α-cristobalite SiO2(101) slab bearing 4.9 single silanols (≡Si-OH) per square nanometer of surface, band of the umbrella of CH3 bonded to Si (3 modes per cell) at the reacting site before the step O-SiMe3* + Si2Cl6 → O-Si(SiCl3)Cl2* + SiMe3Cl (earlier: SiMe3(NMe2) binds at O-H and loses NMe2 as HNMe2; SiCl3 = trichlorosilyl), lateral cell size 1.6 nm² | rev-vdW-DF2 (remark: not checked against measurements) | infrared intensity (per cell, field normal to the surface) 17 km/mol